Simulation summary

Within r²SCAN, Al4BaLiO6N [P63mc] is found to have a density of 3.87 g/cm³, an energy relative to competing phases of 44 meV per atom and a cohesive energy E_c of 5.97 eV per atom. the CAN-structured AlPO4 molecular sieve under 1.8 bar at 293 K was studied in PBE-D3(BJ), where its energy ΔE above the quartz-type phase equals 10.4 kJ/mol per T. K3AlO3 [C2/m] was studied in r2SCAN+U, at the ground state's structure, where its estimated 5d level depth (E_C − E_5d) of divalent europium equals 0.20 eV. Within a learned potential, on slabs that it relaxed and DFT didn't, hexagonal lanthanum chloride (face: (0 0 1)) is found to have a Wulff-averaged surface energy from slabs optimized by a machine learning interatomic potential without DFT relaxation of 0.33 J/m2, a surface area share of the dominant form in the equilibrium morphology (slabs relaxed by ML potential, not DFT) of 59 %, an equilibrium morphology flatness from MLFF-optimised slabs without DFT re-optimisation of 1, an elongation of the Wulff construction from slabs optimized with a machine learning interatomic potential but not with DFT of 1.56, an equilibrium morphology sphericity (slabs optimised by ML potential, not by DFT) of 0.91 and an A({001})/A_total in the Wulff construction (slabs relaxed by MLIP only, not DFT) of 0.0 %. Within r²SCAN, Gd2O2Se3 [Fmm2] is found to have an E_form of -2.3 eV per atom. STF-type SiO2 (325 K, 8 bar) (adsorptive: pure Cl2) was studied in PBE-D4, where its heat of adsorption equals 37.0 kJ mol⁻¹, its intracrystalline diffusion barrier equals 2.90 RT and its log₁₀ of Henry's constant K_H in mmol/(g·bar) equals 2.31. Ga7Ni16Dy6 [Fm-3m] was studied in a learned potential, on a structure that the potential relaxed and DFT didn't, where its volume of the MLFF-optimized structure without DFT optimization equals 14.65 Å³/atom, its ΔE_f with both energy and relaxation from an ML potential instead of DFT equals -0.581 eV per atom and its ML-potential decomposition energy (negative if stable, structure relaxed by the potential and not by DFT) equals 0.0 meV per atom. CsAgBr2 [P-4m2] (element: Ag, temperature: 600, vacancies: 0) was studied in PET-MAD corrected by r2SCAN+rVV10, by classical dynamics, where its log₁₀ D*_Ag (600 K, perfect crystal, value or upper limit) equals -4.93 log₁₀ of cm²/s, its log₁₀ Ag-ion conductivity (or upper bound) of the defect-free crystal at 600 K from MD with a DFT-corrected potential equals -0.27 S/cm and its Arrhenius activation energy of silver diffusivity in the pristine bulk crystal from MD simulations using a DFT-corrected machine-learning potential equals 0.13 eV. Within r2SCAN+rVV10, ScLiCs2Br6 [Fm-3m] is found to have a density of 4.27 g/cm³, an energy relative to competing phases of 5 meV per atom and a cohesive energy E_c of 3.65 eV per atom. Cu: the Cu(100) surface with 1 Cu and 2 Si added, structure 38836c was studied in PBEsol, where its energy relative to the initial configuration equals -1.09 eV. ZrTeSe [C2/m] was studied in r2SCAN+rVV10, where its cell volume per atom equals 35 Å³/atom. Nb2Ba5O10 [Cmc21] was studied in HSE, where its computed smallest direct gap equals 4.22 eV. NiKAs [Pnma] was studied in a learned potential, on a structure that the potential relaxed and DFT didn't, where its volume of the MLFF-optimized structure without DFT optimization equals 24.71 Å³/atom, its ΔE_f with both energy and relaxation from an ML potential instead of DFT equals -0.389 eV per atom and its ML-potential decomposition energy (negative if stable, structure relaxed by the potential and not by DFT) equals 35 meV per atom. Within G₀W₀@r2SCAN, BiAsO4 [I41/a] is found to have a computed G₀W₀ quasiparticle band gap of 4.92 eV. Within r2SCAN+rVV10, TaOI2 [C2/m] is found to have a magnetic moment per atom of 0.0 μB per atom. PdTl2 [I4/mcm] was studied in GGA-PBE, where its magnetic moment per atom equals 0.0 μB per atom.